CuPbMg2O4 [Pmm2] was studied in rev-vdW-DF2, where its theoretical band gap equals 0.00 eV.

Within r2SCAN+D3(BJ), Hf4ZrS9Te [P3m1] is found to have a density of states N(E) averaged over approximately EF ± 0.4 eV of 0.173 states/eV per atom.

In4AlP4Sb [Imm2] was studied in HSE06, where its theoretical band gap equals 0.99 eV.

Zr3Ru2Pt [P4/mmm] (under biaxial strain of +3% in the (001) plane) was studied in LAK, where its density of states N(E) averaged over approximately EF ± 0.2 eV equals 0.798 states/eV per atom.

Within r2SCAN+D3(BJ), C14H4Se12 [P-1] (with the lattice vectors of C14H4S12) is found to have a theoretical band gap of 0.57 eV.

cubic perovskite potassium nickel trifluoride (ε_biax = +1.5% in the (001) plane, all other strains zero) was studied in PBEsol (remark: doubtful), where its electron effective mass equals 2.25 mₑ.

AgCdHgBSe4 [I-4] (+1% uniaxial strain along [100]) was studied in GW (G₀W₀@r2SCAN), where its theoretical minimum direct band gap equals 0.783 eV.

NaScTe2 [R-3m] was studied in LDA, where its formation energy per atom equals -1.20 eV/atom.